Calculated properties

| Compound | Method | Shortest C–Ir bond length between adsorbate and surface [Å] | Shortest O–Ir bond length between adsorbate and surface [Å] | Maximum C-H bond length within the adsorbate [Å] | Longest C-C bond length in the adsorbate [Å] | C-O bond length of the adsorbed species [Å] |
|---|---|---|---|---|---|---|
| CH2CH(O)CCH adsorbed on Ir(100) | rev-vdW-DF2 | 2.04 | 2.09 | 1.11 | 1.53 | 1.48 |